r2SCAN+rVV10 run on cubic TaIr₃(110) deposited on cubic cobalt disilicide (110) finished: work of separation = 5.17 J/m², shortest distance across = 2.35 Å, contact potential = -0.234 eV
r²SCAN run on Ti₃N (R3̄m) finished: net moment = 0.0 μB per atom
an estimate of the branch point (r2SCAN) run on ordered In₀.₇₅Ga₀.₂₅N (Pmn2₁) finished: height of the branch point above the valence-band top = 1.42 eV
r²SCAN run on ordered Ga₀.₂₅Al₀.₇₅N (P4̄3m) finished: electronic permittivity by r2SCAN = 4.53
r2SCAN+rVV10 with HSE06 band edges run on β-Mg₂Si(110)/cubic lead telluride (100) heterojunction finished: valence offset (film less substrate) = 0.591 eV, conduction offset (film less substrate) = 0.743 eV
GGA-PBEsol run on Ti₃P (Pnma), (001) surface finished: work function = 3.6 eV
r2SCAN+rVV10 run on P21/m ZrTe3(001) on Imma Zn2SnO4(001) [spinel (100)] finished: shortest distance across = 2.80 Å, interface dipole = -0.474 eV
r2SCAN+rVV10 run on P63/mmc Tm(0001) on P63mc GaN(0001)A, fit 3 (remark: this method failed a lab check: work of separation) finished: work of separation = 4.03 J/m²
dielectric-dependent PBE0 run on Ba₀.₅Ti₀.₅O₀.₉₁N₀.₃₉/4H-SiC stack (remark: a learned potential made the glass) finished: calculated insulator gap = 4.23 eV
HSE06 + spin-orbit coupling run on indium arsenide/Al₀.₂₅Ga₀.₇₅As₀.₀₆₂₅Sb₀.₉₃₇₅ heterojunction, (001) orientation, at the in-plane lattice constant of InP finished: electron barrier from the first layer into the second = 1.09 eV, hole barrier from the first layer into the second = -0.555 eV, calculated first layer's gap = 0.319 eV, calculated second layer's gap = 0.857 eV
r2SCAN+rVV10 run on spinel zinc chromite (110) deposited on tetragonal barium titanate (110), lattice match 3 finished: work of separation = 2.93 J/m², shortest distance across = 1.92 Å, interface dipole = 1.28 eV
r2SCAN+rVV10 with HSE06 band edges run on cubic magnesium sulfide (100)/tetragonal lead titanate (100) heterojunction finished: valence offset (film less substrate) = 0.672 eV, conduction offset (film less substrate) = 1.65 eV
r2SCAN+rVV10 with HSE06 band edges run on ML antimony telluride supported on vanadium nitride (100) (remark: this method failed a lab check: a barrier's change between two contacts, against spectra) finished: electron barrier = -0.271 eV, hole barrier = 1.01 eV
r²SCAN run on Mg₁₁Cu₂S₁₂ (R3̄m) finished: shear modulus = 55 GPa, Young's modulus = 134 GPa
r²SCAN run on stack with Be oxide between amorphous SiO₂ and amorphous HfO₂ (remark: a learned potential made the glass) finished: added thickness = 1.14 Å, energy per cation from its crystalline oxide = 0.498 eV
r2SCAN+rVV10 run on ML α-In₂Se₃ (tetrahedral indium down) supported on vanadium nitride (100) finished: unrelaxed work of separation = 0.425 J/m², spacing = 3.10 Å, work function of the contact = 3.80 eV, change of vacuum level on adding the sheet = 1.58 eV
r2SCAN+rVV10 run on P63/mmc Ti2AlC(0001) on Pmc21 InGaN2(100) [wurtzite (11-20)] finished: shortest distance across = 1.93 Å, interface dipole = 1.07 eV
r2SCAN+rVV10 with HSE06 band edges run on α-GaF₃(011̄2)/hexagonal zinc oxide (101̄0) heterojunction finished: valence offset (film less substrate) = -4.40 eV, conduction offset (film less substrate) = 0.840 eV
r2SCAN with HSE06 band edges run on ruthenium–indium phosphide (110) interface (remark: this method failed a lab check: a barrier's change between two contacts on one III–V crystal; this method failed a lab check: a barrier's change between two nitrides or other such compounds on Si or Ge) finished: electron barrier = 0.0588 eV, hole barrier = 1.28 eV [lab value: Ru on InP: Schottky barrier for holes = 0.57 eV (in air)]
r2SCAN+rVV10 with HSE06 band edges run on cubic cesium bromide (110)/antifluorite sodium telluride (110) heterojunction finished: valence offset (film less substrate) = -1.93 eV, conduction offset (film less substrate) = 0.919 eV
r2SCAN+rVV10 run on cubic beryllium sulfide (110) deposited on orthorhombic AlInN₂(100) [wurtzite (11-20)] finished: work of separation = 1.02 J/m², shortest distance across = 1.57 Å, interface dipole = 1.33 eV
r2SCAN+rVV10 run on tetragonal cobalt distannide (101) deposited on rhombohedral indium fluoride (101̄4) (remark: this method failed a lab check: work of separation) finished: work of separation = 0.960 J/m²
r2SCAN+rVV10 run on Fm-3m KF(100) on P-43m Cu3TaS4(100) finished: shortest distance across = 1.87 Å
r2SCAN+rVV10 run on cubic barium fluoride (110) deposited on spinel magnesium scandium sulfide (110) finished: work of separation = 0.757 J/m², shortest distance across = 2.02 Å, interface dipole = -1.72 eV